{"compound": "pyrochlore V2Y2O7", "system": "(2 1 1) face, half a layer of YV termination above 2 O", "method": "r2SCAN meta-GGA", "surface energy γ [J m-2]": 1.25}
{"compound": "La2Si3O9", "space_group": "P63/m, #176", "system": "(10-11) face, SiO termination above O", "method": "r2SCAN meta-GGA", "surface energy γ [J m-2]": 1.12}
{"compound": "Ir3Co", "space_group": "C2/m, #12", "system": "(1 1 1) face, Ir3Co termination above Ir3Co", "method": "r2SCAN meta-GGA", "surface energy γ [J m-2]": 2.41}
{"compound": "RhTi2", "space_group": "I4/mmm, #139", "system": "(0 0 1) face, half a layer of Rh termination above Ti", "method": "r2SCAN meta-GGA", "surface energy γ [J m-2]": 2.36}
{"compound": "Bi5Y4Ca", "space_group": "Immm, #71", "system": "(0 1 0) face, Bi5Y4Ca termination above Bi5Y4Ca", "method": "r2SCAN+rVV10", "surface energy γ [J m-2]": 0.66}
{"compound": "Sc4AsS2", "space_group": "Cmcm, #63", "system": "(1 0 0) face, Sc4AsS2 termination above Sc4AsS2", "method": "r2SCAN meta-GGA", "surface energy γ [J m-2]": 1.51}
{"compound": "AuMn2", "space_group": "I4/mmm, #139", "system": "(0 0 1) face, Mn termination above Au", "method": "r2SCAN meta-GGA", "surface energy γ [J m-2]": 1.66}
{"compound": "RuPr6Br10", "space_group": "P-1, #2", "system": "(0 1 0) face, Br termination above Br and Pr", "method": "r2SCAN+rVV10", "surface energy γ [J m-2]": 0.19}
{"compound": "delta-Gd2Si2O7", "space_group": "Pnma, #62", "system": "(0 1 0) face, Gd termination above 2 O", "method": "r2SCAN meta-GGA", "surface energy γ [J m-2]": 1.53}
{"compound": "MnSc2O4", "space_group": "Fd-3m", "system": "(110) surface, ending in half a plane of O over half a plane of Sc, half a plane of O and MnScO2", "method": "r2SCAN+U", "surface energy γ [J m-2]": 1.75}
{"compound": "KLi2BO3", "space_group": "Pnma", "system": "(010) surface, ending in Li over O", "method": "r2SCAN meta-GGA", "surface energy γ [J m-2]": 0.47}
{"compound": "TiNb3N4", "space_group": "Pm-3m", "system": "(211) surface, ending in half a plane of Nb2N2 over TiNbN2", "method": "r2SCAN meta-GGA", "surface energy γ [J m-2]": 2.18}
{"compound": "CoAs2O6", "space_group": "P-31m, #162", "system": "(10-11) face, O termination above O and As", "method": "r2SCAN+U", "surface energy γ [J m-2]": 1.04}
{"compound": "CuTe2I", "space_group": "P21/c, #14", "system": "(1 0 -2) face, CuI termination above Te", "method": "r2SCAN+rVV10", "surface energy γ [J m-2]": 0.31}
{"compound": "AlPSe4", "space_group": "P-42c, #112", "system": "(0 0 1) face, 2 Se termination above AlP", "method": "r2SCAN+rVV10", "surface energy γ [J m-2]": 0.17}
{"compound": "C8H11NO7", "space_group": "P-1, #2", "system": "(1 -1 0) face, HO termination above O", "method": "r2SCAN+rVV10", "surface energy γ [J m-2]": 0.18}
{"compound": "Cs3YbS3O12", "space_group": "Cc, #9", "system": "(0 1 0) face, Cs (out of CsO) termination above O (out of CsO) and Cs", "method": "r2SCAN meta-GGA", "surface energy γ [J m-2]": 0.19}
{"compound": "CaMg2Pt", "space_group": "Pnma", "system": "(100) surface, ending in Ca over Pt", "method": "r2SCAN meta-GGA", "surface energy γ [J m-2]": 1.11}
{"compound": "ZrPbO3", "space_group": "R-3, #148", "system": "(0001) face, Pb termination above 3 O", "method": "r2SCAN+rVV10", "surface energy γ [J m-2]": 0.18}
{"compound": "Ni2Y3Ge3", "space_group": "Cmcm, #63", "system": "(1 0 0) face, Ni2Y3Ge3 termination above Ni2Y3Ge3", "method": "r2SCAN meta-GGA", "surface energy γ [J m-2]": 1.72}
{"compound": "PtRh3Y2", "space_group": "R-3m, #166", "system": "(0001) face, half a layer of Pt termination above Y", "method": "r2SCAN meta-GGA", "surface energy γ [J m-2]": 1.88}
{"compound": "SnRh2LaGe", "space_group": "P4/nmm, #129", "system": "(1 0 1) face, La termination above RhSn", "method": "r2SCAN meta-GGA", "surface energy γ [J m-2]": 1.14}
{"compound": "C14 MgCo2", "space_group": "P63/mmc", "system": "(10-11) surface, ending in half a plane of Co over MgCo", "method": "r2SCAN meta-GGA", "surface energy γ [J m-2]": 1.85}
{"compound": "Chevrel-phase Mo6DyS8", "system": "(10-11) face, half a layer of Dy termination above S", "method": "r2SCAN meta-GGA", "surface energy γ [J m-2]": 0.63}